With HSE06, we obtain for cubic HNa (No. 225) a computed energy band gap of 4.84 eV. With GW (G0W0@PBE), we obtain for tetragonal HfO2 (No. 137) (+1.6% uniaxial strain along [100], other dimensions held) a computed energy band gap of 6.05 eV. Experiment gives unstrained HfO2 (amorphous) a band gap of 5.7 eV (electron energy loss spectroscopy).